[PET-OMat-S (machine-learned potential)] Co2 Fe3 Ni1 in No. 65 (remark: without LO-TO splitting): top optical phonon = 273 cm⁻¹
[PET-OMat-S (machine-learned potential)] ordered In0.2Al0.8Sb in No. 44 (remark: without LO-TO splitting): top optical phonon = 308 cm⁻¹